Computed values

bismuth platinum oxide BiPt<sub>3</sub>O<sub>6</sub> in Cmmm, No. 65 | r²SCAN | real part of the dielectric constant at a wavelength of 633 nm: 9.5 | imaginary part of the dielectric function at 633 nm: 5.3
(XeF<sub>2</sub>)(IF<sub>5</sub>) in I4/m, No. 87 | r²SCAN+rVV10 | conduction-band density-of-states effective mass: 7.1 mₑ | effective density of states in the conduction band at 300 K: 4.8e+20 cm^-3 | gap to the next-higher conduction band: 0.30 eV | effective mass of a hole (m*<sub>h</sub>): 3.1 mₑ | density of states effective mass of holes: 2.8 mₑ | valence-band effective DOS at 300 K: 1.2e+20 cm^-3
C17H13BrO2Se in P-1 | r²SCAN+rVV10 | energy above hull (E<sub>hull</sub>): 270 meV per atom | cohesive energy: 5.06 eV/atom | ρ: 1.93 g/cm3
ScZrFeRh in P4mm | r²SCAN | largest local spin moment inside an integration sphere: 1.24 μ_B